First-principles data

r2SCAN gives MoLa₂O₆ in #142 a magnetic moment of 0.00 μB/atom.

r2SCAN+rVV10 gives BiRhTe in Pca21 a magnetic moment of 0.00 μB/atom.